At the PBE0-D3(BJ)/SMD//B3LYP-D4 level, the aqueous cleavage of the Si-O bond of SiF3-OSi(CH3)3 (a cluster model of a silylated oxide or low-k film) by water (3 further explicit waters, in pure water, associative path) (remark: this method missed its lab check; no saddle was found, so a constrained structure stands in for it) shows a Gibbs energy of the first transition state relative to the separated reactants (Si-O forms, 25 °C) of 33.9 kJ/mol.
At the B2GP-PLYP-D3(BJ)//ωB97X-D3(BJ) level, the gas-phase dissociation Ti(SiH3)(NMe2)3 → Ti(SiH3)(NMe2)2 + NMe2 (remark: not checked against measurements) shows a bond dissociation energy at 0 K of 3.89 eV.
According to RPBE//rev-vdW-DF2, the reaction Ru(cod)(CO)3* → Ru(cod)(CO)2* + CO* on Ru(0001) precovered with 10.1 H per nm² (1.59 nm² cell, cod: 1,5-cyclooctadiene) (remark: the search may have missed a lower arrangement of the layer; the clean surface's value is doubtful; the top lies below the separated reactants or products) has an energy of the transition state less that on the clean surface, both relative to the gas of 0.80 eV.
At the PBEsol ΔSCF on r²SCAN+rVV10 geometries level, an Al atom (in C2H6Al; bonded to 2 C, and to 2 O of the surface) of the adsorbed product of the step O-H* + AlMe3 → O-AlMe2* + CH4 on (3OH + H2O)/GaN(0001) with one adsorbate on each top-layer Ga (coverage 0.95 × 10¹⁴ cm⁻²) (remark: its lab check passed, but had no case like this; the slab has an unscreened polarization field; the surface is metastable, as it has a lower form; the slab's own field lowers the top's lines by roughly 0.2 eV against the substrate's; its calibration, in a metal, may not carry over; the product may have lower forms) shows a core-level Al 2p3/2 binding energy (from the vacuum level of the adsorbate-free surface, calibrated to one measured line) of 78.12 eV.
According to HSE06 on r²SCAN geometries, an O atom (bonded to 2 In and 1 Zn; 2.95 Å from the defect) at an O vacancy with one H 2.3 Å away (charge +1; as H on metal; the missing O was bonded to 1 In, 1 Ga and 2 Zn; the metals nearest to the vacant site are Ga at 2.0 Å, Zn at 2.2 Å, Zn at 2.4 Å, In at 3.0 Å and Ga at 3.1 Å) in amorphous InGaZnO4 (a-InGaZnO4) (remark: such values missed their lab check; a learned potential made the glass) has a quadrupole coupling C_Q of ¹⁷O of 5.53 MHz.
According to r2SCAN, Fe on Ga's site with added H near the interface of amorphous HfO2 on amorphous InGaZnO4 (2.9 Å into the amorphous InGaZnO4 from interface 1) (remark: one site in one model; one charge is only metastable; the glass itself may hold the carrier; not checked against measurements) has a transition level above valence band of amorphous InGaZnO4 (+1/0) of 2.11 eV.
According to HSE06 on r²SCAN+rVV10 geometries, a bilayer of WSiGeN4 (N-Si-N-W-N-Ge-N from the bottom) on WSi2N4 in AbBcBbA BaAcAaB stacking (stacking sequence read from the bottom up, capital letters denote anions, lattice-matched by strain) (remark: not checked against measurements) has a valence band maximum relative to the vacuum above (at Γ) of -5.958 eV, a share of the valence band maximum on layer 1 from the bottom of 34 %, a share of the valence band maximum on layer 2 from the bottom of 66 %, a conduction band minimum relative to the vacuum above (at K) of -3.534 eV, a share of the conduction band minimum on layer 1 from the bottom of 0.00 % and a share of the conduction band minimum on layer 2 from the bottom of 100 %.
At the HSE06 on r²SCAN geometries level, an O atom (bonded to 4 Zn; 3.15 Å from the defect) at an O vacancy holding two H (charge +2; as one H on metal and a hydroxyl; the missing O was bonded to 2 In and 2 Zn; nearest metals Zn at 1.9 Å, Zn at 1.9 Å, In at 2.6 Å, In at 2.9 Å and Zn at 3.3 Å) in a-In-Zn-O (cation ratio In:Zn = 1:5) (remark: such values missed their lab check; a learned potential made the glass; the sign means little, as η is near 1) shows a quadrupole coupling C_Q of ¹⁷O of 2.32 MHz.
According to HSE06, a Rh dopant on a Hf site in monoclinic HfO2 (q = -2, S = 1/2, approximately C1 symmetry) has a net spin on all the Hf atoms of 0.01 electrons, a net spin on all the O atoms of 0.17 electrons and a net spin on all the Rh atoms of 0.82 electrons.
At the HSE06 level, N on O's site next to Zr on Al's site in alpha-Al2O3 (R-3c) (charge -1, spin 1/2, about C1 symmetry, nucleus: O with 3 Al at 1.79 to 1.99 Å and 1 Zr at 2.09 Å, 2.09 Å from the atom with the most spin) shows a principal ¹⁷O hyperfine value (smallest in size) of 5.70 MHz, a principal ¹⁷O hyperfine value (middle in size) of 6.28 MHz, a principal ¹⁷O hyperfine value (largest in size) of -9.78 MHz and a core-polarization part of the isotropic ¹⁷O hyperfine coupling of 2.78 MHz.
According to rev-vdW-DF2, the dissociation of adsorbed N2H4 into 2 adsorbed NH2 on Rh(111) at a Cp precoverage of 1.9 nm⁻² (simulation cell of 1.57 nm² in the surface plane) has a N-N distance in the transition state (breaking bond) of 1.95 Å, a magnitude of the transition state's imaginary frequency (rigid slab) of 280 cm-1, a net Bader charge on the adsorbate in the transition state of -0.10 e and a zero-point correction to the forward barrier of -0.11 eV.
At the HSE06-D3(BJ)//r²SCAN+rVV10 level, a neutral Ga atom on Ge's site in clean Ge(001)-(2×1) under −3.0% biaxial strain (1.20 nm² simulation cell) (remark: r2SCAN+rVV10 missed its lab check) shows a segregation energy from the ninth atomic layer to the top atomic layer (negative if favourable) of -0.43 eV, a segregation energy from the ninth atomic layer to the second atomic layer (negative if favourable) of 0.00 eV, a segregation energy from the ninth atomic layer to the third atomic layer (between the dimer rows) (negative if favourable) of -0.14 eV, a segregation energy from the ninth atomic layer to the third atomic layer (under a dimer row) (negative if favourable) of -0.03 eV, a segregation energy from the ninth atomic layer to the fourth atomic layer (between the dimer rows) (negative if favourable) of -0.07 eV and a segregation energy from the ninth atomic layer to the fourth atomic layer (under a dimer row) (negative if favourable) of 0.04 eV.
At the G0W0@ωB97X-D3(BJ)//ωB97X-D3(BJ) level, gaseous Fe(acac)3 (name: tris(acetylacetonato)iron) (remark: not checked against measurements) shows a binding energy of occupied level 7 (counted from the highest, with levels of like energy grouped) of 11.8 eV, a binding energy of occupied level 8 (counted from the highest, with levels of like energy grouped) of 11.9 eV, a binding energy of occupied level 9 (counted from the highest, with levels of like energy grouped) of 12.2 eV, a binding energy of occupied level 10 (counted from the highest, with levels of like energy grouped) of 12.4 eV, a binding energy of occupied level 11 (counted from the highest, with levels of like energy grouped) of 12.5 eV and a binding energy of occupied level 12 (counted from the highest, with levels of like energy grouped) of 12.6 eV.
According to transition-state theory on r²SCAN+rVV10, the reaction O-W(NtBu)2(NMe2)* + H2O2 → O-W(NtBu)2(OOH)* + HNMe2 (co-reactant's ligand exchange; following O-H* + W(NtBu)2(NMe2)2 → O-W(NtBu)2(NMe2)* + HNMe2; the grafted W is bonded to one O of the surface) on α-cristobalite SiO2(101) slab with 4.9 single Si–OH groups per square nanometer of surface (computational cell spanning 1.63 nm^2) (remark: this method missed its lab check on barriers; the products lie above the transition state) has a log10 of the rate constant of crossing the barrier in s⁻¹ (from the adsorbed state, 300 °C) of 8.4 and a log10 of the rate constant of crossing the barrier in s⁻¹ (from the adsorbed state, 400 °C) of 8.9.
According to transition-state theory on HSE06-D3(BJ)//r²SCAN+rVV10, the reaction GeH3SiH3(g) → GeH3* + SiH3* (dissociative adsorption) at the two atoms of one dimer (bare Ge and bare Ge) on H/Ge(001)-(2×1), H-covered everywhere but the reaction site (2.56 nm² simulation cell) (remark: r2SCAN+rVV10 missed its lab check on barriers) has a log10 of the rate of crossing the barrier in s⁻¹ (from the gas at 1 Torr, per free site, 300 °C) of 2.6, a log10 of the rate of crossing the barrier in s⁻¹ (from the gas at 1 Torr, per free site, 400 °C) of 2.4, a log10 of the rate of crossing the barrier in s⁻¹ (from the gas at 1 Torr, per free site, 500 °C) of 2.3, a log10 of the rate constant of crossing the barrier in s⁻¹ (from the adsorbed state, 300 °C) of 7.9, a log10 of the rate constant of crossing the barrier in s⁻¹ (from the adsorbed state, 400 °C) of 8.6 and a log10 of the rate constant of crossing the barrier in s⁻¹ (from the adsorbed state, 500 °C) of 9.0.
According to DD-RSH-CAM, Co on Zr's site in HfZrO4 (P-1) (an ordered alloy) has a distance from the Co atom to its nearest neighbour, O (charge -2) of 2.07 Å and a displacement of the Co atom from the lattice site (charge -2) of 0.08 Å.
At the PBE0-D3(BJ)/SMD//B3LYP-D4 level, HF2⁻-induced splitting of Si(GeH3)3-OH (SiGe model cluster) at its Si–O bond under aqueous conditions (associative pathway, 3 additional explicit waters, etchant concentration 1 mol/L) (remark: this method missed its lab check) shows a Gibbs energy barrier at 25 °C (largest rise from the reactants or any minimum reached first) of 56.8 kJ/mol and a log10 of the Eyring rate per bond in s⁻¹ (25 °C, 1 mol/L of etchant) of 2.8.
At the DD-PBE0 on HSE06 geometries level, a Fe–In defect pair (Fe_Ga–In_Ga) in β-Ga2O3 (#12) (charge +1, spin 2, on the Ga site with 6 O at a mean 2.00 Å and the Ga site with 6 O at a mean 2.00 Å, about C1 symmetry, nucleus: Ga with 4 O at 1.82 to 1.89 Å, 3.39 Å from the atom with the most spin) (remark: the ground state is unsure) shows a quadrupole coupling eQVzz/h of ⁶⁹Ga of 23.6 MHz and a net spin on the atom (in its Voronoi cell) of 0.005 electrons.
At the HSE06 on r²SCAN geometries level, a Zn atom (bonded to 4 O; 3.36 Å from the defect) at interstitial H (charge +1; as a hydroxyl; nearest metals Ga at 2.4 Å, Zn at 2.6 Å, Ga at 3.2 Å, Zn at 3.4 Å and Zn at 3.6 Å) in a-Ga-Zn-O (cation ratio Ga:Zn = 1:1) (remark: such values missed their lab check; a learned potential made the glass; includes a lasting rearrangement of the glass) shows a quadrupole coupling C_Q of ⁶⁷Zn of 20.9 MHz.
At the CCSD(T)//ωB97X-D3(BJ) level, the gas-phase dissociative electron attachment e⁻ + Ru(MeCp)(NH2) → Ru(MeCp)⁻ + NH2 (remark: not checked against measurements; some of this molecule's thresholds have a large triples correction; a ground state's spin is unsure) shows a thermochemical threshold energy at 0 K of 3.53 eV.
At the r²SCAN+rVV10 level, the reaction AlMe2* → AlMe* + Me* (further dissociation; following AlMe3 → AlMe2* + Me*; the grafted Al is bonded to one N of the surface) on bare TiN(100) (1.16 nm² cell) (remark: not checked against measurements; its electronic state is in doubt; the saddle may be that of another motion) shows an activation barrier of 1.33 eV and a reverse barrier of 0.46 eV.
According to LAK ΔSCF on r²SCAN geometries, a Si atom (bonded to 4 O at 1.58 to 1.69 Å; bonded to the added O; 2.8 Å into the amorphous SiO2 from the electrode's outer plane) at interstitial O (1.8 Å into the amorphous SiO2 from the electrode's outer plane) in a stack of amorphous SiO2 between TiN(001) electrodes with 1.7 more O per nm² (remark: atoms' shifts narrowly missed their lab check; one small model of the interface; the oxide's binding energies are probably too high) has a core-level Si 2p binding energy (from the Fermi level, calibrated to one measured line) of 103.31 eV.
At the r2SCAN level, an O atom (bonded to 4 In; 3.98 Å from the defect) at interstitial H (charge +1; as a hydroxyl; nearest metals In at 2.5 Å, In at 2.6 Å, In at 2.6 Å, In at 3.0 Å and In at 3.4 Å) in amorphous In2O3 (a-In2O3) (remark: not checked against measurements; a learned potential made the glass; without the cell's charged background, about 0.2 eV higher per unit of positive charge; with the core hole its sign may differ) shows an initial-state O 1s binding-energy shift (relative to its element's mean in the defect-free film) of 0.39 eV and an initial-state O 1s binding-energy shift (relative to the same atom without the defect) of 0.16 eV.
According to TASK on r²SCAN geometries, ZnSe (F-43m) with I on 6.25% of the Se sites (1.4×10²¹ cm⁻³) (periodic array of neutral dopants, at the undoped r2SCAN lattice, no spin-orbit coupling) (remark: the same calculation in HSE06 missed its lab check) has a theoretical change in the band gap (undoped host with as many electrons in jellium) of -0.075 eV.